Simulation summary

Task: estimate the DFT (r2SCAN) result for the (215) surface of TaW2Mo2 in I4/mmm.
Answer: E$_{vac}$ − E$_F$ 4.1 eV

Task: estimate the DFT (r2SCAN) result for the (100) face of ordered Ba0.5Ca0.5Ga2O4 in Imm2, #44.
Answer: surface formation energy 1.2 J/m²

Task: estimate the DFT (r2SCAN) result for monoclinic CaSr$_2$Li$_2$Na$_2$Si$_2$N$_6$ in Cm, #8.
Answer: calculated bandgap energy 2.6 eV

Q: What does DFT (r2SCAN) give for a (107) slab of tetragonal SnGe$_2$ in I4$_1$/amd, #141?
A: The surface formation energy is 0.9 J/m².

Task: estimate the DFT (r2SCAN) result for a (0001) slab of hexagonal Ti$_3$N$_2$S in P6$_3$/mmc, #194.
Answer: surface formation energy 1.3 J/m²

Q: What does DFT (r2SCAN) give for rhombohedral Ti$_6$O$_7$ in R$\bar{3}$, #148?
A: The calculated bandgap energy is 0.0 eV.

Q: What does hybrid DFT (HSE06) give for orthorhombic Zn$_4$GeTe$_5$ in Imm2, #44?
A: The calculated smallest direct gap is 1.87 eV.

Q: What does DD-r2SCANH with spin-orbit coupling give for orthorhombic Sb$_2$O$_3$ in Pccn, #56?
A: The bandgap difference (lowest direct − fundamental, DD-r2SCANH) is 0.00 eV.

Task: estimate the r2SCAN+U result for cubic Cu$_{24}$BiDy$_4$Na$_3$O$_{32}$ in Im$\bar{3}$, #204.
Answer: E$_f$ -1.4 eV atom⁻¹

Task: estimate the r2SCAN+rVV10 result for trigonal Cd$_2$Zr$_3$B$_4$ in P$\bar{3}$m1, #164.
Answer: average volume per atom 14 A^3/atom

Q: What does G0W0 from r2SCAN (with r2SCAN's spin-orbit coupling added) give for orthorhombic Sc$_2$GeS$_4$ in Ima2, #46?
A: The calculated lowest direct G₀W₀ quasiparticle gap including SOC is 2.66 eV and the calculated energy difference between the lowest direct and fundamental quasiparticle gaps (G₀W₀ including spin–orbit coupling) is 0.56 eV.

Q: What does r2SCAN+rVV10 give for trigonal Sn$_7$Sc$_6$Cl$_{32}$ in P$\bar{3}$, #147?
A: The mass per unit volume is 2.95 g/cm³, the ΔE vs. competing phases is 37 meV per atom and the cohesive energy per atom is 3.90 eV atom⁻¹.